First-principles data

## homogeneous gas reaction GeH4 + SiH2 → GeH3SiH3 (bond insertion)
ωB97M-V//ωB97X-D3(BJ) results
reaction enthalpy at 298 K: -233.9 kJ/mol
Gibbs energy of reaction at 100 °C and 1 bar: -183.9 kJ/mol
Gibbs energy of reaction at 200 °C and 1 bar: -170.5 kJ/mol
Gibbs energy of reaction at 300 °C and 1 bar: -157.3 kJ/mol
Gibbs energy of reaction at 400 °C and 1 bar: -144.3 kJ/mol

## gas-phase abstraction Ir(EtCp)(cod) + H → Ir(cyclo[C(CH2CH2)CHCHCHCH])(cod) + H2, cod: 1,5-cyclooctadiene
PBE0-D3(BJ)//ωB97X-D3(BJ) results
remark: the same calculation in ωB97M-V missed its lab check on transition metals' reaction enthalpies
reaction enthalpy at 298 K: -6.3 kJ/mol

## gas-phase reaction cyclo[CH(CH3)CH2CH2CH2CH2] → cyclo[C(CH3)CH2CH2CH2CH2] + H
CCSD(T)//PBE0-D3(BJ) results
remark: not checked against measurements
reaction enthalpy at 298 K: 396.7 kJ/mol

## gas-phase reaction B(nBu)Cl2 → BHCl2 + C4H8, C4H8: 1-butene
ωB97M(2)//PBE0-D3(BJ) results
remark: not checked against measurements
reaction enthalpy at 298 K: 137.4 kJ/mol

## the gas-phase reaction CoCp(C2H4)2 + H2 → CoH(C2H4)2 + CpH
PBE0-D3(BJ) results
remark: not checked against measurements; a ground state's spin is unsure
reaction enthalpy at 298 K: 127.8 kJ/mol
reaction entropy at 298 K and 1 bar: 91 J/(mol K)

## gas-phase reaction Ru(dmpd)2 + H2 → Ru(dmpd)H + Hdmpd, dmpd: 2,4-dimethylpentadienyl
ωB97M(2)//PBE0-D3(BJ) results
remark: not checked against measurements; far from the other functionals
reaction enthalpy at 298 K: 264.6 kJ/mol

## gas-phase reaction RhF4 → RhF3 + F
r2SCAN-D4//PBE0-D3(BJ) results
remark: not checked against measurements
reaction enthalpy at 298 K: 327.8 kJ/mol

## gas-phase reaction WCl5 + Si(CH3)(OSiH3)3 → W(CH3)Cl4 + SiCl(OSiH3)3, second reactant: a molecular model of a methyl; surface modeled: a low-k organosilicate
r2SCAN-D4//ωB97X-D3(BJ) results
remark: not checked against measurements; strong spin-orbit coupling is left out
reaction enthalpy at 298 K: 4.9 kJ/mol